First-principles data

According to r²SCAN+rVV10, Ba$_{6}$ZrO$_{8}$ (Fm$\bar{3}$m, no. 225) has a ΔH$_{f}$ of -3.05 eV/atom.
At the r²SCAN+U level, Fe$_{8}$VO$_{4}$(PO$_{4}$)$_{7}$ (P1, no. 1) shows a ΔH$_{f}$ of -2.15 eV/atom.
At the r2SCAN level, YRhIn2 (Cmcm) shows a ΔH$_{f}$ of -0.73 eV/atom.
According to r2SCAN, La$_{4}$ThN$_{4}$ (R$\bar{3}$m, no. 166) has a ΔH$_{f}$ of -1.45 eV/atom.
At the r2SCAN level, ScCu3 (I4/mmm) shows a ΔH$_{f}$ of -0.15 eV/atom.
According to r2SCAN, NaNd(SO$_{4}$)$_{2}$ (P$\bar{1}$, no. 2) has a ΔH$_{f}$ of -2.24 eV/atom.
At the HSE06 level, M-fergusonite lutetium niobate shows a ΔH$_{f}$ of -3.25 eV/atom.
According to r2SCAN, VPd$_{3}$ (Pm$\bar{3}$m, no. 221) has a ΔH$_{f}$ of -0.27 eV/atom.
At the r2SCAN level, Y$_{2}$WO$_{6}$ (yttrium oxytungstate) (P2$_{1}$2$_{1}$2$_{1}$, no. 19) shows a ΔH$_{f}$ of -3.31 eV/atom. In the lab, Y2WO6 (P2/c) shows a formation enthalpy of -2929 kJ/mol.
According to r²SCAN+rVV10, Bi$_{3}$SeBr$_{7}$ (P3m1, no. 156) has a ΔH$_{f}$ of -0.76 eV/atom.
According to r2SCAN, marcasite-type RuP2 (Pnnm) has a ΔH$_{f}$ of -0.69 eV/atom.
At the r2SCAN level, BaNi2Zn (Pmma) shows a ΔH$_{f}$ of -0.12 eV/atom.